Computed values

kagome SnFe / r2SCAN meta-GGA / mean formation energy of a set of vacancies: 1.11 eV